Computed values

PBEsol+D3(BJ)+SOC gives Na5NpO6 in C2/m (+0.75% biaxial strain in the (100) plane) an E(ε) − E(0) of 0.567 meV per atom and an average in-plane stress (tensile positive) of 0.987 GPa.
DFT-r2SCAN gives Li2Si3O7 in #57 (+0.8% uniaxial strain parallel to [100]) an E(ε) − E(0) of 0.209 meV per atom and a tension-positive uniaxial stress of 0.705 GPa.
SevenNet-0 (machine-learned potential) gives TaNbW2 in Pmmm (+3% biaxial strain in the (001) plane) an E(ε) − E(0) of 20.07 meV per atom and an average in-plane stress (tensile positive) of 6.131 GPa.
PET-OMat-S (machine-learned potential) gives Fe5Si in #164 (+1% isotropic strain within the (0001) plane) an E(ε) − E(0) of 2.677 meV per atom and an average in-plane stress (tensile positive) of 3.773 GPa.
MACE-MPA-0 (machine-learned potential) gives Mg5HgS4Se2 in #156 ((11-20) biaxial strain, ε∥ = -4.5%, ε⊥ = 0) an E(ε) − E(0) of 37.19 meV per atom and an average in-plane stress (tensile positive) of -5.632 GPa.
DFT-PBEsol predicts that HT-TiPtGe in #62 (-2.25% isotropic strain within the (001) plane) has an E(ε) − E(0) of 16.02 meV per atom and an average in-plane stress (tensile positive) of -7.324 GPa.
rVV10 gives C4H5BrClN3 in #2 (+4.5% isotropic strain within the (001) plane) an E(ε) − E(0) of 3.150 meV per atom and an average in-plane stress (tensile positive) of 0.742 GPa.
DFT-PBEsol predicts that ScZnGaO4 in #160 ((0001) biaxial strain, ε∥ = +2.4%, ε⊥ = 0) has an E(ε) − E(0) of 15.08 meV per atom and an average in-plane stress (tensile positive) of 8.751 GPa.
DFT-PBEsol gives In5C3N in #186 (+1.5% isotropic strain within the (10-10) plane) an E(ε) − E(0) of 3.624 meV per atom and an average in-plane stress (tensile positive) of 2.561 GPa.
SCAN predicts that Co2NiAl in #225 (+0.8% uniaxial strain parallel to [111]) (remark: doubtful) has an E(ε) − E(0) of 0.712 meV per atom and a tension-positive uniaxial stress of 3.362 GPa.
DFT-r2SCAN predicts that SnGe3Si10 in #160 ((0001) biaxial strain, ε∥ = +2%, ε⊥ = 0) has an E(ε) − E(0) of 10.80 meV per atom and an average in-plane stress (tensile positive) of 3.932 GPa.
DFT-r2SCAN predicts that V3Ta5 in P4/mmm (+2% biaxial strain in the (001) plane, other dimensions held) (remark: doubtful) has an E(ε) − E(0) of 17.07 meV per atom.
DFT-PBEsol gives Sn3Ge12Si in #160 (+0.8% isotropic strain within the (0001) plane) an E(ε) − E(0) of 1.373 meV per atom and an average in-plane stress (tensile positive) of 1.084 GPa.
PET-OMat-S (machine-learned potential) predicts that W2Co3Ag3 in #38 (shear strain of +1.5% between the [100] and [001] directions) has an E(ε) − E(0) of 0.482 meV per atom and a shear stress σs of 0.684 GPa.
DFT-PBEsol predicts that Ruddlesden–Popper Sr3V2O7 (+1.2% uniaxial strain parallel to [100]) (remark: doubtful) has an E(ε) − E(0) of 1.314 meV per atom and a tension-positive uniaxial stress of 2.823 GPa.
DFT-PBEsol gives CsPbBr3 in #127 (uniaxial [100] strain of -3%, laterally clamped) an E(ε) − E(0) of 3.070 meV per atom and a tension-positive uniaxial stress of -0.818 GPa.
rev-vdW-DF2 predicts that HfZr3S8 in #12 (shear strain of +3.6% between the [010] and [100] directions) has an E(ε) − E(0) of 1.422 meV per atom and a shear stress σs of 0.560 GPa.
PET-OMat-S (machine-learned potential) predicts that AgRu2Al3In in #38 (+2.4% isotropic strain within the (001) plane) has an E(ε) − E(0) of 9.276 meV per atom and an average in-plane stress (tensile positive) of 3.840 GPa.
SevenNet-0 (machine-learned potential) predicts that TiCo2IrSi5 in #156 ((0001) biaxial strain, ε∥ = +1%, ε⊥ = 0) has an E(ε) − E(0) of 3.022 meV per atom and an average in-plane stress (tensile positive) of 3.302 GPa.
PET-MAD-S 1.6 (machine-learned potential) gives Zr6Ge2N in P-31m (-1% biaxial strain in the (11-20) plane) an E(ε) − E(0) of 2.641 meV per atom and an average in-plane stress (tensile positive) of -2.031 GPa.
DFT-PBEsol predicts that Sn5STe4 in #160 (+3% isotropic strain within the (11-20) plane) has an E(ε) − E(0) of 10.77 meV per atom and an average in-plane stress (tensile positive) of 1.888 GPa.
DFT (LDA) gives delafossite CuAlO2 in #166 (-1% uniaxial strain parallel to [0001]) an E(ε) − E(0) of 1.841 meV per atom and a tension-positive uniaxial stress of -5.879 GPa.
DFT-r2SCAN gives Pb7SnSe8 in #225 ((001) biaxial strain, ε∥ = +1%, ε⊥ = 0) an E(ε) − E(0) of 2.387 meV per atom and an average in-plane stress (tensile positive) of 1.329 GPa.
DFT-PBEsol gives SrPtCuGa2 in #129 (+1.5% isotropic strain within the (001) plane) an E(ε) − E(0) of 1.844 meV per atom and an average in-plane stress (tensile positive) of 0.907 GPa.
MACE-MPA-0 (machine-learned potential) predicts that theta-Al2O3 (uniaxial [100] strain of +3.6%, laterally clamped) has an E(ε) − E(0) of 10.00 meV per atom and a tension-positive uniaxial stress of 8.928 GPa.
PET-OMat-S (machine-learned potential) gives MnPd4 in #2 (-0.5% uniaxial strain parallel to [010]) an E(ε) − E(0) of 0.148 meV per atom and a tension-positive uniaxial stress of -0.617 GPa.
non-SCC DFTB (tight binding) gives orthorhombic tridymite (SiO2) in #20 (+1% uniaxial strain parallel to [100]) an E(ε) − E(0) of 0.196 meV per atom and a tension-positive uniaxial stress of 0.452 GPa.
Stillinger-Weber (force field) predicts that Hg4STe3 in P-43m (+0.75% biaxial strain in the (001) plane) has an E(ε) − E(0) of 0.578 meV per atom and an average in-plane stress (tensile positive) of 0.392 GPa.
PET-MAD-S 1.6 (machine-learned potential) gives Cs4RbCuSb2 in #166 (+1% uniaxial strain parallel to [1-100]) an E(ε) − E(0) of -0.587 meV per atom and a tension-positive uniaxial stress of -0.191 GPa.
PET-MAD-S 1.6 (machine-learned potential) gives Au8Ag3 in #12 ((001) biaxial strain, ε∥ = +3%, ε⊥ = 0) an E(ε) − E(0) of 22.60 meV per atom and an average in-plane stress (tensile positive) of 6.308 GPa.
DFT-r2SCAN predicts that Ta5Pd2 in #139 (+2.4% uniaxial strain parallel to [100]) (remark: doubtful) has an E(ε) − E(0) of 5.142 meV per atom.
DFT-r2SCAN gives Sc2FeGa4Sn2 in #139 (+0.75% isotropic strain within the (001) plane) an E(ε) − E(0) of 1.072 meV per atom and an average in-plane stress (tensile positive) of 1.191 GPa.